According to r²SCAN, a neutral Ni vacancy (V_Ni) in Ni2Pd5 [I4/mmm, #139] (Ni-rich growth conditions) has a formation energy of 1.20 eV.
According to r²SCAN+rVV10, Bi4Si3O12 [I-43d] has a net magnetic moment of 0.00 μB per atom.
At the r²SCAN level, W2Mo2C3O2 [R-3m, #166] shows a net magnetic moment of 0.00 μB per atom.
According to r²SCAN, HfTa2O7 [Cm, #8] has a density of 7.70 g/cm³, an energy above competing phases of 35 meV/atom and a cohesive energy of 7.48 eV/atom.
Experimentally, Hf3N4 (cubic Th3P4 type, I-43d) has a band gap of 1.8 eV (nearly direct; spectroscopy combined with theory, soft X-ray spectroscopy). According to r²SCAN, Hf3N4 [Pnma, #62] has a theoretical least direct gap of 0.39 eV.
At the r²SCAN level, Mn2Fe7Si3 [P-3m1, #164] shows a volume of 11.1 Å³ per atom.
According to r²SCAN, Bi2NiPd4Te4 [P3m1] has a density of 9.47 g/cm³, an energy above competing phases of 46 meV/atom, a cohesive energy of 3.44 eV/atom and a states at Fermi level of 0.46 per eV per atom.
At the r²SCAN+U, at the ground state's structure level, CaLuAlO4 [Pnma, #62] shows an estimated depth of Ce³⁺'s 5d level below the conduction band of 0.32 eV.